[hybrid DFT (HSE06)] monoclinic Sc6Se5Zn (0 1 0) surface (C2/m, #12), d_slab = 17.2 Å: density of states within about 0.2 eV of the Fermi level = 0.325 states/eV per atom
[r2SCAN+SOC] orthorhombic Bi2Ti (1 0 0) surface (Fddd, #70), d_slab = 4.3 Å (remark: doubtful): density of states within about 0.2 eV of the Fermi level = 0.730 states/eV per atom
[hybrid DFT (HSE06)] tetragonal C3Si2W (I-4m2, #119): density of states within about 0.2 eV of the Fermi level = 0.400 states/eV per atom
[r2SCAN+D3(BJ)] AlCHf2 MAX phase (10-10) surface, d_slab = 8.4 Å: density of states within about 0.2 eV of the Fermi level = 0.486 states/eV per atom
[DFT (LDA)] Zr3Ti2Zn (P4/mmm), (110) surface, 8.6 Å film: density of states within about 0.2 eV of the Fermi level = 1.594 states/eV per atom
[optPBE-vdW] triclinic MoTi5 (0 0 1) surface (P-1, #2), d_slab = 19.8 Å: density of states within about 0.2 eV of the Fermi level = 1.466 states/eV per atom
[hybrid DFT (HSE06)] Hf3PtAl3Ge2 (P-62m), (10-10) surface, 5.9 Å film: density of states within about 0.2 eV of the Fermi level = 0.412 states/eV per atom
[hybrid DFT (HSE06)] Zr2Co2Sn, (100) film, about 11 Å thick (on the ordered crystal's own axes): density of states within about 0.2 eV of the Fermi level = 0.468 states/eV per atom
[DFT (r2SCAN)] tetragonal La2PdRh2 (1 0 0) surface (P4/mbm, #127), d_slab = 7.4 Å: density of states within about 0.2 eV of the Fermi level = 0.325 states/eV per atom
[DFT (LDA)] cubic InNiTiZn (1 1 0) surface (F-43m, #216), d_slab = 6.6 Å: density of states within about 0.2 eV of the Fermi level = 0.806 states/eV per atom
[BEEF-vdW] Sc5Ir4Pd (P4/mmm) (remark: doubtful): density of states within about 0.2 eV of the Fermi level = 0.288 states/eV per atom
[DFT-PBEsol] Ti3Ru4Zn (R-3m), (11-20) surface, 10.7 Å film: density of states within about 0.2 eV of the Fermi level = 0.671 states/eV per atom